First-principles data

Compound  Space group  System  Method  Electronic DOS in a window of about ±0.2 eV centered on the Fermi energy [states/eV per atom]
Li3As  No. 221  (111) surface, 11.4 Å thin film  RPBE  0.428